Calculated properties

## Hf0.5Zr0.5O2:La,Ta (6.25 and 6.25 cat%, respectively) in the monoclinic P21/c phase, epitaxial constraint: polar phase (001), biaxial strain -2%, orientation of lowest energy for this phase, 1 SQS, Hf14Zr14La2Ta2O64
LDA results
remark: not checked against measurements
energy relative to the polar Pca21 film: -9.5 meV per formula unit

## amorphous InGaZnO_x (In/Ga/Zn molar ratio 5/1/3), In atom (bonded to 5 O; 3.84 Å from the defect) at an O vacancy holding one H (charge -1; as H on metal; the missing O was bonded to 4 In; nearest metals In at 1.7 Å, In at 1.8 Å, In at 2.2 Å, In at 2.4 Å and Zn at 3.2 Å)
r2SCAN results
remark: such values missed their lab check, which had only other elements; a learned potential made the glass; it may ionize in a larger cell; metals trap two of the electrons, and in HSE06 such forms are almost never as stable as charge +1
quadrupole coupling C_Q of ¹¹⁵In: -219 MHz
field-gradient asymmetry η: 0.64

## monoclinic HfO2 [P21/c], Sn–N defect pair (Sn_Hf–N_i), charge 0, spin 1/2, about C1 symmetry, nucleus: Hf with 7 O at 2.10 to 2.26 Å and 1 N at 2.25 Å, 2.25 Å from the atom with the most spin
PBEsol on HSE06 geometries results
net spin on the atom (in its Voronoi cell): 0.008 electrons

## thermal ALD of Mo on Mo(110) from MoCp2Cl2, then CH3CH2I, then H2, doses: 10 Pa for 2 s then 100 Pa for 10 s then 100 Pa for 10 s, with 5 s purges
a mean-field microkinetic model on rev-vdW-DF2 (worse than guessing on published processes) results
remark: this model missed its lab check; the precursor already loosens a ligand as it lands; the model has no sink for the precursor's carbon, so any that stays limits growth; no growth of Mo, with solid C favoured; that may be false, as this functional puts deposition too far uphill
net Mo growth per cycle (100 °C): 0.00 atoms/nm²

## hydroxylated wurtzite ZnO(0001) surface with a bridging OH density of 5.6 nm⁻², reaction OH* + phenol → OPh* + H2O (surface group's replacement), 1.08 nm² slab cell
ωB97M-V//r²SCAN+rVV10 results
remark: not checked against measurements; no saddle was found; the barrier from the intact adsorbed state is unknown; the polar slab has an unscreened field; the product isn't quite the equation's
overall barrier (largest rise from any state to a later one, desorption included): 1.35 eV

## amorphous In-Zn-O with In:Zn = 1:5, Zn atom (bonded to 5 O; 3.80 Å from the defect) at interstitial H (charge -1; as H on metal; nearest metals Zn at 1.6 Å, Zn at 1.7 Å, Zn at 2.9 Å, Zn at 3.2 Å and Zn at 3.2 Å)
LAK on r²SCAN geometries results
remark: such values missed their lab check; a learned potential made the glass; usually not the lowest form at this charge; includes a lasting rearrangement of the glass
quadrupole coupling C_Q of ⁶⁷Zn: 27.9 MHz

## bilayer of GaSe-type In2SeTe (Se-In-In-Te from the bottom) midway between AbbA BccB and AbbA CaaC stacking, stacking listed bottom to top, anions in uppercase
LDA results
remark: not checked against measurements
energy relative to AbbA BccB stacking: 28.09 meV per unit cell
interlayer spacing between the facing atomic planes: 3.133 Å
electrostatic potential step (vacuum above minus below): 464.6 mV

## near-interface O vacancy in SiO2/GaN(1-100), interface 1, depth 5.4 Å into a-SiO2, 2 silicon neighbors
r2SCAN results
remark: one site in one model; the same calculation in HSE06 missed its lab check
effective correlation energy U (charge +1): -1.23 eV

## amorphous Ga-Zn-O with Ga:Zn = 1:1, Ga atom (bonded to 6 O at 1.92 to 2.27 Å), no defects, quench #7
LAK on r²SCAN geometries results
remark: such values missed their lab check; a learned potential made the glass
quadrupole coupling C_Q of ⁷¹Ga: 13.7 MHz

## shorted metal-ferroelectric-metal structure of Pca2_1 Hf0.5Zr0.5O2(001) with W(110) as top and bottom electrodes, 8 cation planes thick, ordered alloy, bcc W strained to fit the film, single domain, polarization counted from cubic fluorite, with Sn in place of all the outermost cations at its top interface, at the top electrode
RPBE on r²SCAN+rVV10 geometries results
remark: the same calculation in r2SCAN+rVV10 missed its lab check; an interface reacted; includes any change in the interface's bonding
change in the electron barrier on polarization switching (pointing away from the electrode minus toward it): -0.10 eV

## Mo3Si [Pm-3n], Ta on Si's site, rich limits set by the pure elements or spontaneous vacancies, ignoring other compounds
RPBE on r²SCAN geometries results
remark: not checked against measurements
solution energy (Mo-rich, Ta from bulk Ta): 0.61 eV
solution energy (Si-rich, Ta from bulk Ta): 1.84 eV

## amorphous In-Zn-O with In:Zn = 5:1, In atom (bonded to 5 O; 3.50 Å from the defect) at an O vacancy (charge 0; the missing O was bonded to 2 In and 1 Zn; nearest metals In at 1.2 Å, In at 2.1 Å, Zn at 2.2 Å, Zn at 3.1 Å and In at 3.4 Å)
LAK on r²SCAN geometries results
remark: such values missed their lab check, which had only other elements; a learned potential made the glass
quadrupole coupling C_Q of ¹¹⁵In: -228 MHz

## missing O atom near the interface of amorphous La2O3 with amorphous HfO2, 1.3 Å from interface 1 in a-HfO2, coordinated by 3 Hf and 1 La
TASK results
remark: one site in one model; the defect moves or rebonds away from this site; a lower structure may be missing; the same calculation in HSE06 missed its lab check
transition level above valence band of amorphous La2O3 (+2/0): 3.69 eV

## HCl/m-WO3(001) at a coverage of 1.8 HCl per nm², starting from the clean surface, lateral cell area of 1.08 nm²
rev-vdW-DF2//r²SCAN+rVV10 results
shift of the vacuum level from the unmodified surface (against the potential deep in the slab): 0.01 eV

## hydroxylated m-ZrO2(-111) with 4.5 bridging OH groups per nm², reaction O-Zr(C5H5)(NMe2)2* + O3 → O-Zr(C5H5)(NMe2)(NMeCH2-OOOH)* (oxidant's insertion; following O-H* + ZrCp(NMe2)3 → O-Zr(C5H5)(NMe2)2* + HNMe2; the grafted Zr is bonded to two O of the surface), 1.33 nm² slab cell
HSE06-D3(BJ)//r²SCAN+rVV10 results
remark: not checked against measurements; a barrierless path may exist; a lower path may exist; a spin crossing wasn't calculated; one determinant describes ozone poorly; other bonds change too
transition-state energy (relative to the separated reactants): 0.08 eV
reverse barrier (largest rise from a minimum to a saddle): 2.82 eV

## gaseous NbCl5(NCMe), name: (acetonitrile)pentachloroniobium
ωB97X-D3(BJ) results
shortest Nb-Cl distance (center to ligand): 2.245 Å
longest Nb-Cl distance (center to ligand): 2.314 Å
Nb-N distance: 2.311 Å
smallest Cl-Nb-Cl angle: 89 degrees
largest Cl-Nb-Cl angle: 164 degrees
smallest Cl-Nb-N angle: 82 degrees